Simulation summary

At the r²SCAN level, GaAlN2 (space group P3m1) shows a shear modulus of 122 GPa and a Young's modulus of 306 GPa. At the r²SCAN level, SrCa2O3 (space group Immm) shows a shear modulus of 72 GPa and a Young's modulus of 176 GPa. At the r2SCAN+rVV10 level, K3AsSe3 (space group P213) shows a shear modulus of 8.9 GPa and a Young's modulus of 23 GPa. At the r²SCAN level, UN2 (space group Fm-3m) shows a shear modulus of 102 GPa and a Young's modulus of 272 GPa. At the r2SCAN+rVV10 level, AgMgGaSe3 (space group C2221) shows a shear modulus of 17 GPa and a Young's modulus of 47 GPa. According to r²SCAN, NaBaNb2O6 (space group P4/mmm) has a shear modulus of 108 GPa and a Young's modulus of 272 GPa. According to r²SCAN, Ta2V3B6 (space group Cmmm) has a shear modulus of 231 GPa and a Young's modulus of 548 GPa. At the r²SCAN level, Ti6ON (space group P-31c) shows a shear modulus of 102 GPa and a Young's modulus of 254 GPa. According to r²SCAN, DyFeAl4 (space group P21/m) has a shear modulus of 58 GPa and a Young's modulus of 144 GPa. At the r²SCAN level, Ti6AuIn (space group Pm-3) shows a shear modulus of 72 GPa and a Young's modulus of 181 GPa. According to r²SCAN, Sc5ZrCu4 (space group P4/mmm) has a shear modulus of 44 GPa and a Young's modulus of 112 GPa. At the r²SCAN level, LaPt2Si (space group Cmcm) shows a shear modulus of 30 GPa and a Young's modulus of 84 GPa.